DFT results

Formula  Symmetry  Case  Method  Remark  Result
O5 Sc2 Zn2  No. 164  (10-10) surface, 8.3 Å thick layer  HSE06 hybrid DFT  -  theoretical bandgap energy 3.32 eV
Au1 N1 Sr2  No. 160  (11-20) surface, 3.8 Å thick layer  GGA-PBEsol  -  ionization energy 2.71 eV
Ag1 Nb1 S4 Ta1  -  neutral Ta vacancy in a sheet, calculated in a cell of 28 atoms  GGA-PBEsol  doubtful  work function φ 5.83 eV
Al2 Cr1  No. 63  Sn-for-Al substitution (next to 8 Al and 6 Cr), substitution level 1/32  GGA-PBEsol  -  DOS within ~0.4 eV of E$_{F}$ 0.509 states/eV per atom; spin polarization ratio near the Fermi energy 0.92 %; net μ$_{spin}$ per cell 0.412 μB; max. atomic spin moment m$_{s}$ 1.839 μB
C4 Hf1 Si1 Zr2  No. 156  (11-20) surface, 6.9 Å thick layer  r2SCAN meta-GGA  -  electron affinity (EA) 2.53 eV
Al1 Mo1 Ru1  No. 107  (110) surface, 8.3 Å thick layer  BEEF-vdW  -  work function φ 4.76 eV
Ca1 Pt1 Sn1  No. 157  Zn-for-Sn substitution, substitution level 1/9  GGA-PBEsol  -  DOS within ~0.4 eV of E$_{F}$ 0.473 states/eV per atom
Cu1 S1 Tl1  No. 129  N-for-S substitution, substitution level 1/8  HSE06 hybrid DFT  -  theoretical largest spacing between adjacent energy levels near the Fermi level 0.534 eV; theoretical gap between the highest occupied and lowest unoccupied levels 0.000 eV